CaMg3Se4 (space group Cm), uniaxial ε_[010] = -3.6%, ε_⊥ = 0
functional: HSE12s
calculated energy band gap: 3.6 eV

Cu2GeLaSn (space group I4mm)
functional: AM05
E_f: -0.5 eV atom⁻¹

InAl2N3 (space group P3m1), +2.25% biaxial strain in the (10-10) plane
functional: AK13
ε_∞ (isotropic average): 4.997
directionally averaged long-wavelength refractive index: 2.236

FeB-type MnB (space group Pnma)
functional: HSE
near-Fermi-level density of states (DOS, window half-width ≈ 0.2 eV): 0.264 states/eV per atom
spin polarisation near the Fermi level: -22.82 %
max. atomic spin moment m_s: 3.341 Bohr magnetons

Al2AsGa2N3 (space group P3m1), P = 20 GPa
functional: GGA-PBEsol
near-Fermi-level density of states (DOS, window half-width ≈ 0.2 eV): 0.243 states/eV per atom

Cu2GeSiSr2 (space group P4mm)
functional: HSE
calculated energy band gap: 0.0 eV

CuMgPd2 (space group Fm-3m)
functional: r2SCAN+D3(BJ)-ATM
volume: 14 Å³ per atom

Cd4SSeTe2 (space group Amm2)
functional: Stillinger-Weber (force field)
G_H: 25.36 GPa
Young's modulus E in the Hill approximation: 64.74 GPa
highest Γ-point phonon frequency of the simulation cell: 347.7 cm⁻¹
ν_VRH: 0.276
v_L (polycrystal): 3.809 km/s
S-wave velocity of the polycrystalline material: 2.117 km/s

As2GaIn3N2 (space group P3m1)
functional: r²SCAN
near-Fermi-level density of states (DOS, window half-width ≈ 0.2 eV): 0.090 states/eV per atom

Ge5PbSi2 (space group P3m1)
functional: r2SCAN-L
calculated energy band gap: 0.0 eV

Au2MgTi (space group P63/mmc)
functional: vdW-DF
near-Fermi-level density of states (DOS, window half-width ≈ 0.2 eV): 0.592 states/eV per atom

Cu2GaIr (space group P4/mmm)
functional: r²SCAN
ρ_calc: 12.62 g/cm3
mean nearest-neighbour (NN) spacing: 2.571 Å
a-axis length: 3.636 Å
c: 3.873 Å
mean distance d_avg of the 12 nearest atoms from the Ir site: 2.628 Å

PdRu (space group P-3m1)
functional: RPA@r2SCAN
E_f: 0.0 eV atom⁻¹

YInTe2 (space group R-3m)
functional: SOGGA
remark: without LO-TO splitting
highest optical phonon frequency at Γ: 185 cm⁻¹

calcium hexafluoroplumbate (space group Fm-3m), P = 6 GPa
functional: HSE
remark: doubtful: the k-points may have missed a band edge, or a crossing of bands
calculated energy band gap: 6.5 eV

Ca2CdS2Se2Zn (space group C2)
functional: HSE
electron effective mass m*: 0.24 m_0

NbTiZn6Zr4 (space group I4/mmm)
functional: r²SCAN
near-Fermi-level density of states (DOS, window half-width ≈ 0.4 eV): 0.593 states/eV per atom
highest Γ-point phonon frequency of the simulation cell: 249.6 cm⁻¹

wurtzite GeSi, sheared by +1.2% between the [11-20] and [0001] axes
functional: r²SCAN
lowest q = 0 optical phonon frequency ν_opt (minus sign if imaginary): 77.36 cm⁻¹

Al2GaP2Sb (space group Cm)
functional: PET-MAD-S 1.6 (machine-learned potential)
G_H: 39.18 GPa
Young's modulus E in the Hill approximation: 98.48 GPa
ν_VRH: 0.257
Vickers hardness predicted by an empirical model: 5.915 GPa
v_L (polycrystal): 5.696 km/s
S-wave velocity of the polycrystalline material: 3.258 km/s

vanadium diselenide (space group P42/mnm)
functional: r²SCAN
remark: doubtful: it relaxed to a cell whose proportions differ from the given one's by over 8%
near-Fermi-level density of states (DOS, window half-width ≈ 0.2 eV): 0.586 states/eV per atom
spin polarisation near the Fermi level: 82.82 %
max. atomic spin moment m_s: 1.716 Bohr magnetons

Lu2Ni3Ru (space group R-3m), (10-10) in-plane biaxial strain of -3.6%, no out-of-plane cell relaxation
functional: r²SCAN
lowest q = 0 optical phonon frequency ν_opt (minus sign if imaginary): 115.0 cm⁻¹

MgNb2B6 (space group P6/mmm)
functional: r²SCAN
near-Fermi-level density of states (DOS, window half-width ≈ 0.2 eV): 0.152 states/eV per atom

B2CoNi (space group Amm2), P = 4 GPa
functional: GGA-PBEsol
room-temperature resistivity: 15 micro-ohm cm

Cd4SeTe3 (space group Pm), (001) plane strained biaxially by -1%
functional: HSE
a-axis length: 7.395 Å
b: 4.519 Å
c: 7.984 Å
ρ_calc: 5.672 g/cm3
mean nearest-neighbour (NN) spacing: 2.744 Å
d_min(Te–first shell): 2.805 Å